Formula, Functional, Si 2p CLS (right atom) [eV]
Si–Si(O) dimer capped with H on the left and CH3 on the right at a strain of −0.5%, "Quantum ESPRESSO (PBE, equivalent core)", 0.76
F–Si(O)(O)–S–Si–OH dimers at +1.5% strain, "Quantum ESPRESSO (PBE, equivalent core)", 1.37